Simulation summary

r²SCAN+rVV10 predicts that C18H12N2S2 (C2) has an average Bader charge of C of 0.01 e, an average Bader charge of H of 0.07 e, an average Bader charge of N of -1.34 e and an average Bader charge of S of 0.79 e.
r²SCAN+U predicts that monoclinic Ge2 O27 W9 (Cm) has an average Bader charge of Ge of 1.36 e, an average Bader charge of W of 3.12 e and an average Bader charge of O of -1.14 e.
r²SCAN+rVV10 predicts that orthorhombic silver bismuth selenide (Fdd2) has an average Bader charge of Ag of 0.38 e, an average Bader charge of Bi of 1.11 e and an average Bader charge of Se of -0.75 e.
r2SCAN meta-GGA predicts that La2YAu2 (P4/mbm) has an average Bader charge of La of 1.32 e, an average Bader charge of Y of 0.93 e and an average Bader charge of Au of -1.78 e.
r2SCAN meta-GGA gives Sr3Mg2Ag4 (C2/m) an average Bader charge of Sr of 1.30 e, an average Bader charge of Mg of 1.08 e and an average Bader charge of Ag of -1.52 e.
r2SCAN meta-GGA gives orthorhombic As1 Cu1 Mn1 S4 (Imma) an average Bader charge of Cu of 0.62 e, an average Bader charge of Mn of 1.32 e, an average Bader charge of As of 0.97 e and an average Bader charge of S of -0.73 e.
r2SCAN meta-GGA predicts that RbNa2BO3 (Pmmn) has an average Bader charge of Rb of 0.83 e, an average Bader charge of Na of 0.87 e, an average Bader charge of B of 2.37 e and an average Bader charge of O of -1.64 e.
r2SCAN meta-GGA predicts that monoclinic Co1 Ga1 (P2$_1$) has an average Bader charge of Co of -0.22 e and an average Bader charge of Ga of 0.22 e.